Calculated properties

Q: What does r2SCAN give for SnAu₅Sr₆ (space group Immm, No. 71)?
A: The imaginary part of the interband dielectric function at 3 eV is 5.7 and the imaginary part of the interband dielectric function at 5 eV is 4.0.

Q: What does r2SCAN give for Ni₅YP₃ (space group Cmcm, No. 63)?
A: The imaginary part of the interband dielectric function at 0.5 eV is 55, the imaginary part of the interband dielectric function at 0.75 eV is 41, the imaginary part of the interband dielectric function at 1 eV is 31, the imaginary part of the interband dielectric function at 1.25 eV is 27, the imaginary part of the interband dielectric function at 1.5 eV is 21 and the imaginary part of the interband dielectric function at 2 eV is 19.

Q: What does r2SCAN give for RuLaBN (space group P4/nmm, No. 129)?
A: The imaginary part of the interband dielectric function at 0.5 eV is 35, the imaginary part of the interband dielectric function at 0.75 eV is 29, the imaginary part of the interband dielectric function at 1 eV is 19, the imaginary part of the interband dielectric function at 1.25 eV is 12, the imaginary part of the interband dielectric function at 1.5 eV is 11 and the imaginary part of the interband dielectric function at 2 eV is 12.

Q: What does r2SCAN give for GaPdSr₂N (space group P2₁/m, No. 11)?
A: The imaginary part of the interband dielectric function at 0.5 eV is 53, the imaginary part of the interband dielectric function at 0.75 eV is 29, the imaginary part of the interband dielectric function at 1 eV is 10, the imaginary part of the interband dielectric function at 1.25 eV is 5.6, the imaginary part of the interband dielectric function at 1.5 eV is 3.8 and the imaginary part of the interband dielectric function at 2 eV is 3.0.

Task: estimate the r2SCAN result for Au₃Ag₄Pt₂ (space group P-1, No. 2).
Answer: imaginary part of the interband dielectric function at 0.5 eV 57, imaginary part of the interband dielectric function at 0.75 eV 30, imaginary part of the interband dielectric function at 1 eV 19, imaginary part of the interband dielectric function at 1.25 eV 18, imaginary part of the interband dielectric function at 1.5 eV 17 and imaginary part of the interband dielectric function at 2 eV 14

Task: estimate the r2SCAN result for ScPtSr₂O₆ (space group Fm-3m, No. 225).
Answer: imaginary part of the interband dielectric function at 0.5 eV 1.5, imaginary part of the interband dielectric function at 0.75 eV 0.33, imaginary part of the interband dielectric function at 1 eV 0.14, imaginary part of the interband dielectric function at 1.25 eV 0.09, imaginary part of the interband dielectric function at 1.5 eV 0.23 and imaginary part of the interband dielectric function at 2 eV 0.95

Q: What does r2SCAN give for Sr2LaMg2In2 (space group R-3m)?
A: The imaginary part of the interband dielectric function at 0.5 eV is 27, the imaginary part of the interband dielectric function at 0.75 eV is 36, the imaginary part of the interband dielectric function at 1 eV is 36, the imaginary part of the interband dielectric function at 1.25 eV is 27, the imaginary part of the interband dielectric function at 1.5 eV is 20 and the imaginary part of the interband dielectric function at 2 eV is 17.

Task: estimate the r2SCAN result for NaAmS2 (space group R-3m).
Answer: imaginary part of the interband dielectric function at 0.5 eV 4.0, imaginary part of the interband dielectric function at 0.75 eV 5.6, imaginary part of the interband dielectric function at 1 eV 1.1, imaginary part of the interband dielectric function at 1.25 eV 0.78, imaginary part of the interband dielectric function at 1.5 eV 0.21 and imaginary part of the interband dielectric function at 2 eV 1.2

Task: estimate the r2SCAN result for CoZr₆P₂ (space group P-62m, No. 189).
Answer: imaginary part of the interband dielectric function at 3 eV 13 and imaginary part of the interband dielectric function at 5 eV 12

Task: estimate the r2SCAN result for Zn₄Au₉ (space group I4/m, No. 87).
Answer: imaginary part of the interband dielectric function at 3 eV 7.1 and imaginary part of the interband dielectric function at 5 eV 4.5

Task: estimate the r²SCAN+rVV10 result for BiPtTi (space group R-3m, No. 166).
Answer: imaginary part of the interband dielectric function at 0.5 eV 12, imaginary part of the interband dielectric function at 0.75 eV 15, imaginary part of the interband dielectric function at 1 eV 18, imaginary part of the interband dielectric function at 1.25 eV 15, imaginary part of the interband dielectric function at 1.5 eV 17 and imaginary part of the interband dielectric function at 2 eV 25

Task: estimate the r2SCAN result for AlAgZr₂ (space group Pmmm, No. 47).
Answer: imaginary part of the interband dielectric function at 0.5 eV 49, imaginary part of the interband dielectric function at 0.75 eV 35, imaginary part of the interband dielectric function at 1 eV 29, imaginary part of the interband dielectric function at 1.25 eV 25, imaginary part of the interband dielectric function at 1.5 eV 21 and imaginary part of the interband dielectric function at 2 eV 16

Task: estimate the r2SCAN result for Ca2GaAl3 (space group R-3m).
Answer: imaginary part of the interband dielectric function at 3 eV 12 and imaginary part of the interband dielectric function at 5 eV 6.3

Q: What does r2SCAN give for Ti4WC5 (space group R-3m)?
A: The imaginary part of the interband dielectric function at 0.5 eV is 42, the imaginary part of the interband dielectric function at 0.75 eV is 74, the imaginary part of the interband dielectric function at 1 eV is 32, the imaginary part of the interband dielectric function at 1.25 eV is 21, the imaginary part of the interband dielectric function at 1.5 eV is 15 and the imaginary part of the interband dielectric function at 2 eV is 12.

Q: What does r2SCAN give for Ga₄AuPdY₂ (space group Amm2, No. 38)?
A: The imaginary part of the interband dielectric function at 3 eV is 15 and the imaginary part of the interband dielectric function at 5 eV is 8.9.

Q: What does r2SCAN give for Ir₂Ti₃Ge₃ (space group P-62m, No. 189)?
A: The imaginary part of the interband dielectric function at 0.5 eV is 11, the imaginary part of the interband dielectric function at 0.75 eV is 16, the imaginary part of the interband dielectric function at 1 eV is 21, the imaginary part of the interband dielectric function at 1.25 eV is 28, the imaginary part of the interband dielectric function at 1.5 eV is 29 and the imaginary part of the interband dielectric function at 2 eV is 28.

Q: What does r2SCAN give for In9Ga2Sn (space group P4/mmm)?
A: The imaginary part of the interband dielectric function at 3 eV is 5.0 and the imaginary part of the interband dielectric function at 5 eV is 1.0.

Q: What does r2SCAN give for PdCa₂Si (space group P2₁/m, No. 11)?
A: The imaginary part of the interband dielectric function at 3 eV is 8.7 and the imaginary part of the interband dielectric function at 5 eV is 5.2.

Task: estimate the r2SCAN result for Sc₅O₆ (space group C2/m, No. 12).
Answer: imaginary part of the interband dielectric function at 0.5 eV 6.2, imaginary part of the interband dielectric function at 0.75 eV 4.9, imaginary part of the interband dielectric function at 1 eV 17, imaginary part of the interband dielectric function at 1.25 eV 8.9, imaginary part of the interband dielectric function at 1.5 eV 4.6 and imaginary part of the interband dielectric function at 2 eV 1.8

Q: What does r2SCAN give for InSc₆As₂Se₃ (space group C2/m, No. 12)?
A: The imaginary part of the interband dielectric function at 0.5 eV is 27, the imaginary part of the interband dielectric function at 0.75 eV is 18, the imaginary part of the interband dielectric function at 1 eV is 17, the imaginary part of the interband dielectric function at 1.25 eV is 15, the imaginary part of the interband dielectric function at 1.5 eV is 13 and the imaginary part of the interband dielectric function at 2 eV is 10.

Task: estimate the r2SCAN result for SnPt₇Ge₂ (space group I4/mmm, No. 139).
Answer: imaginary part of the interband dielectric function at 0.5 eV 42, imaginary part of the interband dielectric function at 0.75 eV 38, imaginary part of the interband dielectric function at 1 eV 34, imaginary part of the interband dielectric function at 1.25 eV 29, imaginary part of the interband dielectric function at 1.5 eV 32 and imaginary part of the interband dielectric function at 2 eV 25

Task: estimate the r2SCAN result for CuAuSi (space group F-43m).
Answer: imaginary part of the interband dielectric function at 0.5 eV 35, imaginary part of the interband dielectric function at 0.75 eV 33, imaginary part of the interband dielectric function at 1 eV 10, imaginary part of the interband dielectric function at 1.25 eV 4.7, imaginary part of the interband dielectric function at 1.5 eV 2.7 and imaginary part of the interband dielectric function at 2 eV 1.1

Q: What does r²SCAN+rVV10 give for BiSc₄Sb₃ (space group I4/mmm, No. 139)?
A: The imaginary part of the interband dielectric function at 0.5 eV is 5.0, the imaginary part of the interband dielectric function at 0.75 eV is 4.6, the imaginary part of the interband dielectric function at 1 eV is 14, the imaginary part of the interband dielectric function at 1.25 eV is 17, the imaginary part of the interband dielectric function at 1.5 eV is 18 and the imaginary part of the interband dielectric function at 2 eV is 16.

Task: estimate the r2SCAN result for AlGd₂Ge₂ (space group C2/c, No. 15).
Answer: imaginary part of the interband dielectric function at 3 eV 16 and imaginary part of the interband dielectric function at 5 eV 9.8